Simulation summary

| compound | case | functional | remark | bond length averaged over cation layer 7 counting inward from the face toward which the polarization points [Å] | bond length averaged over cation layer 8 counting inward from the face toward which the polarization points [Å] |
|---|---|---|---|---|---|
| unsupported (101) nanosheet comprising 8 cationic layers of orthorhombic Pca21-Hf₀.₅Zr₀.₅O₂ | [001] polar axis, Hf and Zr on alternating atomic planes, HF adsorbed on both surfaces at 1 per 37 Å² each | r2SCAN+rVV10 | not checked against measurements; it may have no barrier to the lower form; only metastable | 2.112 | 2.073 |